{"formula": "Pb2(SO4)F2", "sg": "C2/c, no. 15", "xc": "HSE06", "calculated smallest direct gap [eV]": 5.17}
{"formula": "AgScP2S6", "sg": "P-31c, no. 163", "xc": "HSE06", "calculated smallest direct gap [eV]": 2.99}
{"formula": "cesium mercury tin telluride (Cs2HgSnTe4)", "sg": "I-42m, no. 121", "xc": "HSE06", "calculated smallest direct gap [eV]": 1.82}
{"formula": "GeSi", "sg": "R-3m, no. 166", "xc": "HSE06", "calculated smallest direct gap [eV]": 1.19}
{"formula": "CaFe3O(PO4)3", "sg": "P2_1/m, no. 11", "xc": "r²SCAN+U", "calculated smallest direct gap [eV]": 2.39}
{"formula": "1T-MnO2", "sg": "P-3m1, no. 164", "lab value": "MnO2 (pyrolusite, P42/mnm): band gap 0.25 eV", "xc": "r²SCAN+rVV10", "calculated smallest direct gap [eV]": 2.30}
{"formula": "Mg2OF2", "sg": "P-3m1, no. 164", "xc": "HSE06", "calculated smallest direct gap [eV]": 7.07}
{"formula": "tetragonal BiOI", "sg": "P4/nmm, no. 129", "lab value": "smallest direct gap 1.94 eV (298 K, optical absorption), density 7.922 g/cm³ (tetragonal, 298 K)", "xc": "HSE06+D3", "calculated smallest direct gap [eV]": 2.60, "ρ [g cm⁻³]": 8.39}
{"formula": "yttrium copper magnesium sulfide (YCuMgS3)", "sg": "Cmcm, no. 63", "xc": "HSE06", "calculated smallest direct gap [eV]": 2.31, "ρ [g cm⁻³]": 4.18, "ΔE vs. competing phases [meV per atom]": 63}
{"formula": "Zr2ON2", "sg": "Fddd", "xc": "HSE06", "calculated smallest direct gap [eV]": 2.39}
{"formula": "chromium fluoride (Cr3F8)", "sg": "P2, no. 3", "xc": "r2SCAN", "calculated smallest direct gap [eV]": 1.47}
{"formula": "PdS6Br2", "sg": "P-1, no. 2", "xc": "HSE06", "calculated smallest direct gap [eV]": 2.02}
{"formula": "sodium iron oxide (Na4Fe2O5)", "sg": "P-1, no. 2", "xc": "r2SCAN", "calculated smallest direct gap [eV]": 2.35}
{"formula": "thallium chromium vanadium sulfide (TlCr4VS8)", "sg": "Cm, no. 8", "xc": "r2SCAN", "calculated smallest direct gap [eV]": 0.55}
{"formula": "magnesium zinc nitride (Mg3Zn3N4)", "sg": "Pa-3, no. 205", "xc": "HSE06", "calculated smallest direct gap [eV]": 1.97, "ρ [g cm⁻³]": 4.59}
{"formula": "MgBeSi2N4", "sg": "Pc, no. 7", "xc": "HSE06", "calculated smallest direct gap [eV]": 6.62}